SiBrI$_{2}$/NbSi$_{2}$(10$\bar{1}$2) (Si-terminated) was studied in rev-vdW-DF2 (remark: this method missed its lab check), where its formation energy (against HBr(g), SiH4(g), HI(g) and H2(g)) equals -3.59 eV.
Within rev-vdW-DF2, Ni(cyclo[CCHCHCHCH])(CH2CHCH2) adsorbed on Ni-terminated δ-Ni2Si(100) (axes b < a < c) (remark: this method missed its lab check) is found to have a formation energy (against Ni(s), CH4(g) and H2(g)) of 7.00 eV.
Within HSE06 (relaxed in HSE06), chlorine interstitial defect in a-In-Ga-O, In/Ga = 2/1 (at a site where it rests at charge -1 as a chloride ion, with Cl bonded to In at 2.47 Å, Ga at 2.70 Å, In at 2.83 Å, Fermi level at the conduction band minimum, against ½Cl2) (remark: a learned potential made the glass; not checked against measurements; one site in one model; includes a lasting rearrangement of the glass) is found to have a formation energy (charge -1) of -0.31 eV.
Within optB88-vdW//rev-vdW-DF2, CH$_{3}$CH$_{2}$CH$_{2}$CH$_{2}$/CoSi$_{2}$(111) (Si-terminated) (remark: the same calculation in rev-vdW-DF2 missed its lab check) is found to have a formation energy (against CH4(g) and H2(g)) of 1.85 eV.
Within HSE06, interstitial O near the interface of amorphous HfO2 on amorphous InGaZn4O7 (4.3 Å into the amorphous HfO2 from interface 1, bonded to 2 Hf + 1 O at charge +2, bonded to 3 Hf at charge -2, Fermi level at the VBM of amorphous InGaZn4O7, against O2 molecules) (remark: one site in one model; not checked against measurements) is found to have a formation energy (charge 0) of 0.17 eV.
the cyclic adsorbate cyclo[C(CH$_{2}$CH$_{2}$)CH(O)CHCHCHCH] on a Ru(10$\bar{1}$1) slab was studied in r2SCAN+rVV10//rev-vdW-DF2 (remark: the same calculation in rev-vdW-DF2 missed its lab check), where its formation energy (against CH4(g), H2O(g) and H2(g)) equals 6.20 eV.
the N_O defect in a-In-Zn-O (In/Zn = 5/1) (O site originally coordinated by three In at 2.04, 2.11 and 2.15 Å, Fermi level at the CBM, relative to ½N$_{2}$ and ½O$_{2}$) was studied in HSE06 (relaxed in HSE06) (remark: a learned potential made the glass; not checked against measurements, and a related check on crystals missed; one site in one model), where its formation energy (charge +1) equals 5.45 eV, its formation energy (charge 0) equals 4.54 eV and its formation energy (charge -1) equals 4.24 eV.
Within RPBE//rev-vdW-DF2, CCN adsorbed on the Al-terminated θ-CuAl$_{2}$(001) surface (remark: the same calculation in rev-vdW-DF2 missed its lab check) is found to have a formation energy (against CH4(g), NH3(g) and H2(g)) of 3.76 eV.
AlH$_{3}$Cl on W(110) was studied in r2SCAN+rVV10//rev-vdW-DF2 (remark: the same calculation in rev-vdW-DF2 missed its lab check), where its formation energy (against Al(s), HCl(g) and H2(g)) equals -4.56 eV.
CH$_{3}$C(C)CH$_{3}$ on Rh(111) was studied in r2SCAN+rVV10//rev-vdW-DF2 (remark: the same calculation in rev-vdW-DF2 missed its lab check; the slab's lower magnetic state isn't used), where its formation energy (against CH4(g) and H2(g)) equals 2.59 eV.
Within r2SCAN, interstitial H near the interfaces of the HfO$_{2}$/SiO$_{2}$ stack on Si(001) (0.2 Å into the amorphous SiO2 from interface 1, the upper (001) face of Si against SiO2, bonded to 2 Si at charge +1, bonded to 1 Si at charge -1, Fermi level at the VBM of Si, against H2 molecules) (remark: one site in one model; not checked against measurements) is found to have a formation energy (charge 0) of 1.10 eV and a formation energy (charge -1) of 1.53 eV.
Within rev-vdW-DF2, cyclo[C(CH2CH3)(SiH)CHCHCHCH] adsorbed on Ru/Si-terminated CsCl-type RuSi(110) (remark: this method missed its lab check) is found to have a formation energy (against CH4(g), SiH4(g) and H2(g)) of 5.31 eV.
Within HSE06 (relaxed in HSE06), the F_O defect in a-Ga-Zn-O (Ga/Zn = 1/5) (oxygen position formerly bound to four zinc atoms at 1.89, 1.94, 1.96 and 2.19 Å, Fermi level at the bottom of the conduction band, relative to half a molecule each of F$_{2}$ and O$_{2}$) (remark: a learned potential made the glass; not checked against measurements; one site in one model) is found to have a formation energy (charge +1) of -0.75 eV.
Within r2SCAN+rVV10//rev-vdW-DF2, Al/Ni-terminated NiAl(110) with adsorbed CH$_{3}$N(C)CH$_{2}$CH$_{2}$N(CH$_{3}$)CH$_{3}$ (remark: the same calculation in rev-vdW-DF2 missed its lab check) is found to have a formation energy (against CH4(g), NH3(g) and H2(g)) of 6.44 eV.
Within optB88-vdW//rev-vdW-DF2, CHCHCC(C)O on Ir(211) (remark: the same calculation in rev-vdW-DF2 missed its lab check) is found to have a formation energy (against CH4(g), H2O(g) and H2(g)) of 5.51 eV.
Within rev-vdW-DF2, adsorbed SiIN(CH$_{3}$)$_{2}$ on Si–Ti-terminated C54-TiSi$_{2}$(131) (lattice constants ordered a < b < c) (remark: this method missed its lab check; a bond is so stretched that an adsorbate may be little more than its pieces; some starts fell apart, so it may be short-lived) is found to have a formation energy (against CH4(g), NH3(g), SiH4(g), HI(g) and H2(g)) of -1.93 eV.